Computed values

Q: What does PBEsol give for Au1 Hf1 Lu2 [P4/mmm, tetragonal]?
A: The elastic constant C13 is 70.31 GPa, the elastic constant C33 is 125.9 GPa, the elastic constant C44 is 60.37 GPa, the isotropic Poisson ratio (VRH) is 0.286, the longitudinal acoustic velocity (polycrystalline average) is 3.296 km/s and the isotropic aggregate V_S is 1.805 km/s.